DFT results

Within DFT (PBEsol), Y3FeAg (space group P21/m) (remark: without LO-TO splitting) is found to have a top zone-centre optical mode of 313 cm⁻¹.
A (112̄0) slab of rhombohedral NiTaSi (space group R3̄m, No. 166) (5.8 Å film) was studied in MS-B86bl, where its WF equals 4.21 eV.